Simulation summary

## C(111) [Fd-3m] deposited on ZnS(0001)A [P63mc] [4H polytype]
r2SCAN+rVV10 with HSE06 band edges results
conduction band offset ΔE_c (positive if lower in the substrate): 1.23 eV